Calculated properties

diamond cubic Si (Fd-3m), S on Si's site next to interstitial O, charge +1, spin 1/2, about C1 symmetry, nucleus: Si with 4 Si at 2.35 to 2.36 Å, 3.66 Å from the atom with the most spin; DD-PBE0 on HSE06 geometries (remark: the isotropic part lacks core polarization); Fermi-contact hyperfine coupling a for silicon-29 -27.6 MHz; anisotropic ²⁹Si hyperfine constant b (A∥ = a + 2b) -2.13 MHz
S substituting for Mo at the coincidence interface of tetragonal MoSi2(110) with bcc Ta(110), solute coverage 1 atom per 1.06 nm², 3:7 coincidence cell, 24.7° rotation, Ta strained 1.4% and -3.1%; RPBE (remark: not checked against measurements; an idealized interface, with no sites tried inside the Ta; the solute relaxes over 1 Å off that site); energy change on moving the solute from a substitutional site in bulk MoSi2 to the most stable segregation site -2.65 eV
D022 NbPd3 (I4/mmm); r²SCAN + Boltzmann transport (remark: this method missed its lab check); phonon-limited electrical resistivity along a at 295 K 11.1 micro-ohm cm; electron-phonon resistivity at 295 K along [001] 19.9 micro-ohm cm; orientationally averaged phonon-limited resistivity at 295 K 13.1 micro-ohm cm
adsorbed HCO on Mo(110) with preadsorbed CH2CHCH2 at 2.7 per nm², A = 1.12 nm²; rev-vdW-DF2; net charge of the adsorbed species by Bader analysis -1.24 e; change in surface work function after adsorption -0.02 eV; highest harmonic vibrational frequency of the adsorbate 2899 cm-1
WSi2 (I4/mmm), suspended 1.06 nm diameter [100]-oriented nanowire, 21-atom W7Si14 repeat unit; r²SCAN (remark: magnetic here, unlike the bulk, perhaps spuriously); mean relative bond-length change Δd/d_0 on relaxing the ideal bulk-truncated structure -1.3 %; maximum internuclear distance across the wire 10.1 Å
anatase-type TiO2 with a clean exposed (101) plane, ordered monolayer of the carboxylic acid C9H18O2 (R-COOH → RCOO* + H*, R = octyl, H* on a surface anion), surface density 5.17 molecules per nm², 2 in each cell; rev-vdW-DF2 (remark: this kind of calculation missed its lab check; such changes were mostly too negative); ΔWF upon coating (vacuum-level offset, band bending not included) -1.11 eV
silicon dangling bond back-bonded to three oxygen atoms near the interface of SiO2 with Si0.75Ge0.25(110) coherently strained to Si, z = 4.3 Å into amorphous SiO2, with z = 0 at interface 2; HSE (remark: one site in one model); net spin moment of the cell at charge 0 1 μ_B; nearest-neighbor distance of the Si atom, to O, charge state 0 1.603 Å; IAO charge of the Si atom, charge state 0 1.41 e; maximum on-site spin moment from Hirshfeld partitioning, on Si, charge state 0 0.69 μ_B
amorphous InGaZnO4, In atom (bonded to 4 O; 2.97 Å from the defect) at an O vacancy holding two H (charge +2; as one H on metal and a hydroxyl; the missing O was bonded to 3 In and 1 Zn; nearest metals Zn at 1.7 Å, In at 2.2 Å, In at 2.3 Å, In at 2.5 Å and Zn at 3.0 Å); r²SCAN (remark: not checked against measurements; a learned potential made the glass; without the cell's charged background, about 0.2 eV higher per unit of positive charge; with the core hole its sign may differ); In 1s binding energy shift without final-state effects, relative to the In average in the defect-free film 0.65 eV; ΔE_B(In 1s, initial state) with respect to the same site in the defect-free cell 0.15 eV
amorphous SiO2 with 4.1 OH per nm², etch step (*O)2SiF2 + CF4(g) → (*O)SiF3 + *OCF3 (CF4 breaking the Si-O back bond; once the site has reacted with 1 HF), at the Si that starts bonded to F at 1.57, F at 1.58, O at 1.60 and O at 1.61 Å, whose 1.61 Å bond breaks, 1.45 nm² cell; r²SCAN+rVV10 (remark: one patch of a glass that a learned potential made; one site of one small amorphous model; the surface is metastable, as it has a lower form; so low a frequency is only rough); ν_imag(TS) (lower bound) 140 cm-1
Cu impurity at the Sigma 11 (113) symmetric tilt boundary about [1-10] in fcc Ir, one segregated atom for every 0.86 nm² of boundary; GGA-PBEsol (remark: the same calculation in r2SCAN missed its lab check); min E_seg vs. substitutional solute in bulk Ir (E_seg < 0: segregation favored) -0.23 eV
amorphous Al2O3 with 7.2 OH/nm², reaction O-H* + MoCl5 → O-MoCl4* + HCl at a full inhibitor layer of 1-octanethiol (bound by OctSH + OH* → C8H17S* + H2O; 4.5 per nm²), less one molecule per cell,, supercell area of 1.11 nm²; r²SCAN+rVV10 (remark: not checked against measurements; one patch of a glass that a learned potential made; the slab has a lower form); reaction energy from the separated reactants to the separated products 0.85 eV
a-InGaZnO (In:Ga:Zn = 2:2:1), hydroxyl's O at interstitial H (charge -1; with two electrons trapped on metals); HSE06 ΔSCF on r²SCAN geometries (remark: a learned potential made the glass; without the cell's charged background, about 0.2 eV higher per unit of positive charge; some sites may ionize in a larger cell; some sites aren't minima in HSE06; some sites include a lasting rearrangement of the glass; most sites are probably less stable than at charge +1); average O 1s binding energy shift of 32 sites with respect to the O average in the defect-free film 0.98 eV; lowest of 32 site-resolved oxygen 1s binding-energy shifts, with the oxygen mean in the defect-free film taken as zero 0.01 eV; O 1s core-level binding energy shift relative to the O average in the defect-free film (maximum over 32 sites) 2.20 eV; O 1s XPS binding-energy shift from the element's average in the defect-free film (mean over the 4 sites 2-fold coordinated by In) 0.44 eV; O 1s core-level binding energy shift relative to the O average in the defect-free film, averaged over the 4 sites bonded to 2 In and 1 Ga 1.30 eV; O 1s core-level binding energy shift relative to the O average in the defect-free film, averaged over the 5 sites bonded to 2 In and 1 Zn 0.99 eV
gaseous TeH(OEt)⁻, doublet, anion of: ethoxohydridotellurium; ωB97X-D3(BJ); Hirshfeld charge q(Te) -0.38 e; Hirshfeld net atomic charge of the lone H substituent at the central Te -0.04 e; Hirshfeld charge on the ethoxy ligand -0.57 e; unpaired spin population on tellurium from Hirshfeld analysis 0.69; Hirshfeld spin density on the terminal H of the central Te atom 0.01; Hirshfeld spin population of the ethoxide ligand 0.30
second transition state in the aqueous cleavage of the Si-N bond of Si(OH)3-NHSiH3 (a cluster model of silicon nitride) by water (helped by H2PO4⁻), 3 further explicit waters, etchant at 1 mol/L, associative path; at this point: H transfer; B3LYP-D4/C-PCM; Si-N bond distance (bond to the leaving group) 2.000 Å; magnitude of the imaginary wavenumber 641 cm-1
gas-phase reaction Co(acac)3 → Co(acac)2 + acac, acac: acetylacetonato; a collision-limit estimate on r²SCAN-D4//PBE0-D3(BJ) (remark: not checked against measurements; the functionals disagree widely); maximum possible log10 k∞ at 200 °C, k∞ in s⁻¹ -4.1; maximum possible log10 k∞ at 300 °C, k∞ in s⁻¹ 0.7; maximum possible log10 k∞ at 400 °C, k∞ in s⁻¹ 4.1
Cl at the Σ3 symmetric tilt boundary with (112) boundary plane and [1-10] tilt axis in fcc Cu, one segregated atom for every 0.63 nm² of boundary; r²SCAN (remark: not checked against measurements); surface segregation energy from a substitutional site in bulk Cu, solute at its most stable site on either fracture surface (negative if bound) -4.13 eV
aqueous Si–H oxidation of SiH2F-H with peracetic acid as the oxidant, stepwise oxidative pathway, 1 M etchant, 3 added explicit waters; B3LYP-D4/C-PCM (remark: this method missed its lab check); Gibbs free energy rise ΔG (25 °C, between the two barrier-defining points of ωB97M-V) 72.6 kJ/mol
Cu7Cd4As (Pnnm), r2SCAN cell and atomic positions, with b > a > c; r²SCAN + Boltzmann transport with a constant mean free path (remark: not checked against measurements); transverse orbital magnetoresistance Δρ/ρ at Bλ = 100 T nm (averaged over three axes) 6.2 %; transverse orbital magnetoresistance Δρ/ρ at Bλ = 1000 T nm (averaged over three axes) 120 %; orbital Δρ_∥/ρ_0 averaged over three axes at Bℓ = 100 T·nm 3.2 %; orbital Δρ_∥/ρ_0 averaged over three axes at Bℓ = 1000 T·nm 41 %
gaseous Hf(MeCp)(NMe2)2, name: bis(dimethylamido)(methylcyclopentadienyl)hafnium; PBE0-D3(BJ)//ωB97X-D3(BJ) (remark: not checked against measurements); vertical ionization potential 5.40 eV; adiabatic ionization energy 5.15 eV
gas-phase reaction BiCl2(NH2) → BiCl2 + NH2; a collision-limit estimate on ωB97M(2)//PBE0-D3(BJ) (remark: not checked against measurements); maximum possible log10 k∞ at 200 °C, k∞ in s⁻¹ -8.7; maximum possible log10 k∞ at 300 °C, k∞ in s⁻¹ -4.1; maximum possible log10 k∞ at 400 °C, k∞ in s⁻¹ -0.9
aqueous cleavage of the Si-Si bond of Si(OSiH3)(SiH3)(OH)-SiH3 (a cluster model of silicon with oxygen) by water, +3 explicit H2O, pure H2O, associative, not the lowest path found; PBE0-D3(BJ)/SMD//B3LYP-D4 (remark: this method missed its lab check); Gibbs free energy barrier at 25 °C (largest rise from the reactants or any preceding minimum) 88.6 kJ/mol
MgO (Fm-3m), Ge substitutional on Mg (GeMg), uncharged defects, concentration 1×10^20 cm^-3; r²SCAN + T-matrix and Boltzmann transport (remark: this method missed its lab check); κ_L reduction at 300 K 24 %; extra thermal resistivity at T = 300 K 5.8 m K/kW
cubic Y2O3 (Ia-3), Ir on Y's site, on the 8a site with 6 O neighbours at a mean 2.28 Å; HSE (remark: spin-orbit coupling matters here, and is left out; less sure for a partly filled d or f shell; a charge may not be stable; the host's gap may be too narrow); acceptor level (−/0) above E_v 4.52 eV; acceptor level (−/0) below E_c 1.13 eV; double acceptor level (2−/−) above E_v 4.71 eV; double acceptor level (2−/−) below E_c 0.94 eV
CH2C(CH)OH on Pt(111); rev-vdW-DF2 (remark: this method missed its lab check); ΔE_form with CH4, H2O and H2 gases as the energy reference 2.70 eV